Computed values

Q: What does harmonic transition-state theory on optB88-vdW//rev-vdW-DF2 give for the surface reaction CCHOH_ads → CHC_ads + OH_ads over Ru(0001) (remark: the same calculation in rev-vdW-DF2 missed its lab check on barriers)?
A: The log10 of the forward rate constant in s⁻¹ at 200 °C is 6.7, the log10 of the forward rate constant in s⁻¹ at 300 °C is 7.8, the log10 of the forward rate constant in s⁻¹ at 400 °C is 8.6 and the common logarithm of the rate constant of the back reaction in s⁻¹ per site, at 300 °C and unit coverages is 3.0.

Q: What does harmonic transition-state theory on rev-vdW-DF2 give for the reaction Ti(C6H6)2* → Ti(cyclo[CCHCHCHCHCH])(C6H6)* + H* on Si-terminated C49-TiSi2(021) (axes a < c < b) (remark: this method missed its lab check on barriers)?
A: The log10 of the forward rate constant in s⁻¹ at 200 °C is 8.1, the log10 of the forward rate constant in s⁻¹ at 300 °C is 8.7, the log10 of the forward rate constant in s⁻¹ at 400 °C is 9.2, the common logarithm of the rate constant of the back reaction in s⁻¹ per site, at 300 °C and unit coverages is -3.7 and the log10 of the probability of reaction per surface impingement from the gas at 300 °C is -1.1.

Task: estimate the harmonic transition-state theory on RPBE//rev-vdW-DF2 result for CH2CCH(a) → CH2CC(a) + H(a) on the Cu(111) facet.
Answer: log10 of the forward rate constant in s⁻¹ at 200 °C -1.1, log10 of the forward rate constant in s⁻¹ at 300 °C 1.4, log10 of the forward rate constant in s⁻¹ at 400 °C 3.1 and common logarithm of the rate constant of the back reaction in s⁻¹ per site, at 300 °C and unit coverages 4.8

Task: estimate the harmonic transition-state theory on RPBE//rev-vdW-DF2 result for the reaction cyclo[C(CH3)CHC(CH3)OSiO]* → SiOC(CH3)(CHC(CH3)(O))* on Rh(111).
Answer: log10 of the forward rate constant in s⁻¹ at 200 °C -1.6, log10 of the forward rate constant in s⁻¹ at 300 °C 0.5, log10 of the forward rate constant in s⁻¹ at 400 °C 2.0 and log10 k_r (s⁻¹) for the reverse reaction at 300 °C 10.4

Q: What does harmonic transition-state theory on optB88-vdW//rev-vdW-DF2 give for the bond scission of adsorbed AlH(CH3)2F that gives AlH(CH3)F* and CH3* on the Al-terminated (110) surface of Al3Ta (remark: the same calculation in rev-vdW-DF2 missed its lab check on barriers)?
A: The log10 of the forward rate constant in s⁻¹ at 200 °C is 1.2, the log10 of the forward rate constant in s⁻¹ at 300 °C is 3.0, the log10 of the forward rate constant in s⁻¹ at 400 °C is 4.2 and the common logarithm of the rate constant of the back reaction in s⁻¹ per site, at 300 °C and unit coverages is 2.8.

Q: What does harmonic transition-state theory on r²SCAN+rVV10//rev-vdW-DF2 give for the loss of one F atom from adsorbed BF2 to the Mo(321) surface, leaving BF* and F*, at a boron precoverage of 23.4 atoms per nm² (1.11 nm² of surface per periodic cell) (remark: the same calculation in rev-vdW-DF2 missed its lab check on clean surfaces' barriers; the layer has a lower arrangement that the search missed; the barrier may be too high, as the path starts above the reactants' lowest state; the surface itself rearranges; the layer rearranges into a lower form than its reference)?
A: The log10 of the forward rate constant in s⁻¹ at 200 °C is 0.4, the log10 of the forward rate constant in s⁻¹ at 300 °C is 2.5 and the log10 of the forward rate constant in s⁻¹ at 400 °C is 3.9.

Q: What does harmonic transition-state theory on optB88-vdW//rev-vdW-DF2 give for *CH2C + *O → *CHC + *OH on Ir(111) (remark: the same calculation in rev-vdW-DF2 missed its lab check on barriers)?
A: The lg(k_f/s⁻¹) at 200 °C, site-normalised, unit coverages is -2.7, the lg(k_f/s⁻¹) at 300 °C, site-normalised, unit coverages is 0.1, the lg(k_f/s⁻¹) at 400 °C, site-normalised, unit coverages is 2.0 and the common logarithm of the rate constant of the back reaction in s⁻¹ per site, at 300 °C and unit coverages is 7.7.

Task: estimate the harmonic transition-state theory on RPBE//rev-vdW-DF2 result for SiH3(ads) → SiH2(ads) + H(ads) on Si-terminated tetragonal WSi2(112) (remark: no saddle, as the path falls straight to the products).
Answer: log10 of the forward rate constant in s⁻¹ at 200 °C 6.6, log10 of the forward rate constant in s⁻¹ at 300 °C 7.5, log10 of the forward rate constant in s⁻¹ at 400 °C 8.0 and common logarithm of the rate constant of the back reaction in s⁻¹ per site, at 300 °C and unit coverages 6.0

Q: What does harmonic transition-state theory on RPBE//rev-vdW-DF2 give for the reaction CH2CHCH2* → CH2CHCH* + H* on Ni/Si-terminated NiSi(111) (remark: the barrier may be too low, as DFT didn't follow the whole path)?
A: The log10 of the forward rate constant in s⁻¹ at 200 °C is 0.3, the log10 of the forward rate constant in s⁻¹ at 300 °C is 2.6, the log10 of the forward rate constant in s⁻¹ at 400 °C is 4.2 and the common logarithm of the rate constant of the back reaction in s⁻¹ per site, at 300 °C and unit coverages is 4.3.

Task: estimate the harmonic transition-state theory on RPBE//rev-vdW-DF2 result for the reaction Al(N(CH3)2)(C2H5)* → Al(C2H5)* + N(CH3)2* on Al-terminated γ-TiAl(110).
Answer: log10 of the forward rate constant in s⁻¹ at 200 °C 7.1, log10 of the forward rate constant in s⁻¹ at 300 °C 8.2, log10 of the forward rate constant in s⁻¹ at 400 °C 9.0 and common logarithm of the rate constant of the back reaction in s⁻¹ per site, at 300 °C and unit coverages 8.9

Q: What does harmonic transition-state theory on r²SCAN+rVV10//rev-vdW-DF2 give for the reaction Al(CH3)3* → Al(CH3)2* + CH3* on Al/Ni-terminated NiAl(110) precovered with 7.5 Cl per nm² (0.94 nm² cell) (remark: the same calculation in rev-vdW-DF2 missed its lab check on clean surfaces' barriers)?
A: The log10 of the forward rate constant in s⁻¹ at 200 °C is 4.9, the log10 of the forward rate constant in s⁻¹ at 300 °C is 5.8, the log10 of the forward rate constant in s⁻¹ at 400 °C is 6.5 and the log10 of the unblocked reaction probability per gas-surface encounter at 300 °C (no blocking by the layer) is -5.7.

Q: What does harmonic transition-state theory on RPBE//rev-vdW-DF2 give for the reaction Al(CH3CH(CH2)CH3)(CH2CHCH2)* → Al(CH3CH(CH2)CH3)* + CH2CHCH2* on Al/Co-terminated CoAl(110)?
A: The log10 of the forward rate constant in s⁻¹ at 200 °C is 11.0, the log10 of the forward rate constant in s⁻¹ at 300 °C is 11.4, the log10 of the forward rate constant in s⁻¹ at 400 °C is 11.6 and the common logarithm of the rate constant of the back reaction in s⁻¹ per site, at 300 °C and unit coverages is 8.1.